We ran r2SCAN+rVV10 on C7H12ClCuN5O6 [P-1] and found that its Cl NQCC (absolute value) is 20.0 MHz and its highest ν_NQR(Cl) is 10.1 MHz.
When Ac2GeMoO8 [I-4] is calculated with r²SCAN, the Mo NQCC (absolute value) is 4.78 MHz and the highest ν_NQR(Mo) is 1.43 MHz.
When Zn₆InGa₂ [P4/mmm, tetragonal] is calculated with r²SCAN, the Ga NQCC (absolute value) is 9.82 MHz and the highest ν_NQR(Ga) is 4.91 MHz.
When ThRu₂Si₂ [I4/mmm, tetragonal] is calculated with r²SCAN, the Ru NQCC (absolute value) is 27.3 MHz, the highest ν_NQR(Ru) is 8.19 MHz, the electric field gradient Vzz at Si is 2.14 ×10²¹ V/m² and the (Vxx − Vyy)/Vzz at the Si site is 0.00.
When Sr₃La₂CoFe₄O₁₅ [R-3m, rhombohedral] is calculated with r2SCAN+U, the Co NQCC (absolute value) is 114 MHz and the highest ν_NQR(Co) is 24.4 MHz.
We ran r²SCAN on Ti₂CrCoRh₂Al₂ [P-4m2, tetragonal] and found that its Cr NQCC (absolute value) is 2.98 MHz, its highest ν_NQR(Cr) is 1.49 MHz, its electric field gradient Vzz at Co is -0.14 ×10²¹ V/m², its (Vxx − Vyy)/Vzz at the Co site is 0.00, its Co NQCC (absolute value) is 1.39 MHz and its highest ν_NQR(Co) is 0.297 MHz.
We ran r²SCAN on Hf3Mn2Ga [P4/mmm] and found that its Ga NQCC (absolute value) is 9.70 MHz and its highest ν_NQR(Ga) is 4.85 MHz.
We ran r2SCAN+rVV10 on RbMnSbSe₃ [Cmc2₁, orthorhombic] and found that its Mn NQCC (absolute value) is 22.6 MHz, its highest ν_NQR(Mn) is 6.73 MHz, its electric field gradient Vzz at Sb is -3.50 ×10²¹ V/m², its (Vxx − Vyy)/Vzz at the Sb site is 0.37, its Sb NQCC (absolute value) is 46.0 MHz and its highest ν_NQR(Sb) is 13.4 MHz.